Q: What does HSE06 give for tetragonal TlCu2AlTe4 (thallium copper aluminum telluride) (I-42m, #121)?
A: The computed VBM–CBM gap is 0.40 eV.

Q: What does GW (G0W0 from r²SCAN) give for tetragonal NbVO4 (niobium vanadium oxide) (I41md, #109)?
A: The computed VBM–CBM gap is 0.93 eV.